Simulation summary

Task: estimate the GGA-PBE result for ZrHfO4 (P4/mmm).
Answer: me* 0.89 m_0

Q: What does PBE+SOC give for cubic CdF3Rb (Pm-3m, #221) (under +0.75% shear between [001] and [110])?
A: The me* is 0.43 m_0.

Task: estimate the LDA result for Cs2I6LiSb (Fm-3m, #225).
Answer: me* 0.33 m_0

Task: estimate the r²SCAN result for GeO7SiY2 (Cm, #8) (biaxially strained by -1% in the (010) plane).
Answer: me* 0.49 m_0

Q: What does r²SCAN give for Mg2Cd3ZnTe6 (C222) (-0.5% uniaxial strain along [100])?
A: The me* is 0.14 m_0.

Q: What does LDA give for hexagonal O2SY2 (biaxially strained by -1% in the (11-20) plane)?
A: The me* is 0.67 m_0.

Task: estimate the GLLB-SC result for a sheet of MoS3Se3W2 (in-plane εxx = εyy = +3%).
Answer: me* 0.34 m_0

Q: What does LDA give for MgZnO2 (P3m1) (+2% biaxial strain in the (0001) plane, other dimensions held)?
A: The me* is 0.27 m_0.

Q: What does rev-vdW-DF2 give for β-SSn (Cmcm, #63)?
A: The me* is 0.20 m_0.
When SSn (orthorhombic, Pnma) is measured, the electron mass is 0.45 m_e (density-of-states).

Q: What does rev-vdW-DF2 give for MoO5Sn (P21/m, #11) (biaxially strained by +1.6% in the (001) plane) (remark: doubtful: the k-points may have missed a band edge, or a crossing of bands)?
A: The me* is 2.73 m_0.

Task: estimate the RPBE result for AlGaIn2O6 (R3, #146) (biaxially strained by +3% in the (0001) plane).
Answer: me* 0.18 m_0

Q: What does GGA-PBEsol give for S3Te2Zn5 (C2, #5) (under uniaxial strain of +3% in the [010] direction)?
A: The me* is 0.12 m_0.

Q: What does LDA give for Al3InN4 (I4/mmm, #139) (remark: doubtful)?
A: The me* is 0.35 m_0.

Task: estimate the GGA-PBEsol result for O3PbRb2 (Cmcm, #63).
Answer: me* 0.42 m_0

Q: What does LDA give for CdO4Sn3 (P4mm, #99) (in the MgSn3O4 lattice) (remark: doubtful: the gap is so narrow that the bands may be inverted)?
A: The me* is 0.83 m_0.

Q: What does GGA-PBE give for Hf2O8TiZr (C222, #21) (biaxially strained by +1.2% in the (001) plane) (remark: doubtful)?
A: The me* is 0.97 m_0.